r²SCAN+rVV10 run on Tl4H4Te2O10·10H2O (P-1, triclinic) finished: H–O nearest-neighbor distance = 0.98 Å, Te–O nearest-neighbor distance = 1.85 Å, Tl–O nearest-neighbor distance = 2.68 Å
r²SCAN run on Mg2FeRuP2 (Ibam, orthorhombic) finished: calculated bandgap energy = 0.00 eV
GW (G0W0 from r²SCAN) run on MgZnSe2 (Pmn21) finished: calculated minimum vertical gap between the valence and conduction bands = 3.56 eV, quasiparticle residue at the top of the valence band = 0.79, renormalisation factor Z at the conduction-band minimum = 0.82, calculated band gap with SOC = 3.45 eV, calculated lowest direct bandgap including spin-orbit interaction = 3.45 eV
r²SCAN+U+rVV10 run on BaMnSn2Br8 (P-1, triclinic) finished: average volume per atom = 31.2 Å3/atom